Simulation summary

| Formula | System | Theory | Remark | Result |
|---|---|---|---|---|
| reaction Zr(cyclo[C(CH2)CHCHCHCH])(CH3O)(MeCp)(CH3)* → Zr(CH3O)(MeCp)(CH3)* + cyclo[C(CH2)CHCHCHCH]* on Al-terminated D023-ZrAl3(110) | - | harmonic transition-state theory on optB88-vdW//rev-vdW-DF2 | the same calculation in rev-vdW-DF2 missed its lab check on barriers; the saddle is mainly another motion than the bond's breaking | log10 of the forward rate coefficient in s⁻¹ at 200 °C -0.6; log10 of the forward rate coefficient in s⁻¹ at 300 °C 1.7; log10 of the forward rate coefficient in s⁻¹ at 400 °C 3.3; log₁₀(k_−1/s⁻¹), reverse step, per site with θ = 1 for each reacting adsorbate, T = 300 °C -2.0 |
| gallium nitride (GaN) | arsenic-for-nitrogen substitution paired with a boron-for-gallium substitution (As_N–B_Ga), net spin 0 μB at charge +2 and 1 μB at charge +1 | HISS | one vibration describes it poorly; such values missed their lab check | Huang–Rhys factor in charge state +2, starting from the geometry of charge state +1 25; effective harmonic phonon energy of the q = +2 potential energy curve in the +2/+1 configuration coordinate diagram 36 meV; Huang–Rhys factor in charge state +1, starting from the geometry of charge state +2 52; effective harmonic phonon energy of the q = +1 potential energy curve in the +2/+1 configuration coordinate diagram 42 meV; emission FWHM at 0 K for electron capture in charge state +2 0.47 eV |
| short-circuited TiN(111)/Hf0.5Zr0.5O2(001)/TiN(111) capacitor with a polar Pca2_1 film and Ti-terminated electrodes | 8 cation planes thick, ordered alloy, rock-salt TiN strained to fit the film, abrupt single-domain model, polarization counted from cubic fluorite | TASK on r²SCAN+rVV10 geometries | not checked against measurements; the film became distorted at an interface | out-of-plane E-field in the film (negative if depolarizing) -3.7 MV/cm |
| Si–Si bond oxidation by H2O2 in the presence of NH3 in water (SiH(SiH3)(OH)-SiH3 cluster model of Si) | 3 further explicit waters, etchant at 1 mol/L, its parts already together, multistep oxidation | r²SCAN-D4/SMD//B3LYP-D4 | this method missed its lab check | effective activation Gibbs energy at 25 °C (maximum rise above the lowest preceding minimum, reactants included) 33.1 kJ/mol; log10 of the per-bond transition state theory rate in s⁻¹ at 25 °C with 1 M preformed etchant complex 7.0 |